atomic H adsorbed on Ru(10-15) precovered with 1.8 PhEt per nm², 1.69 nm² cell, PhEt: ethylbenzene / rev-vdW-DF2 / shortest H–Ru bond length between adsorbate and surface: 1.80 angstrom